First-principles data

| crystal | space group | case | theory | remark | result |
|---|---|---|---|---|---|
| Y$_{2}$Ni$_{4}$CuP$_{3}$ | No. 115 | - | TASK | - | mean density of states in a window of roughly ±0.4 eV centred on E$_{F}$ 0.488 states/eV per atom |
| tialite (Al$_{2}$TiO$_{5}$) | - | Sc-for-Ti substitution, 1 out of 6 | HSE06 hybrid DFT | doubtful: it includes the strain energy of another functional's geometry | substitution energy E$_{sub}$ 2.85 eV |
| SrPd$_{2}$GaSi | No. 129 | In-for-Si substitution, 1 out of 8 | PET-OMat-S (machine-learned potential) | - | substitution energy E$_{sub}$ 0.23 eV |
| Th$_{3}$N$_{4}$ | No. 166 | neutral N interstitial, supercell size: 28 atoms, chemical potential limit: N-rich | HSE06 hybrid DFT | doubtful: it includes the strain energy of another functional's geometry | defect formation energy 2.37 eV |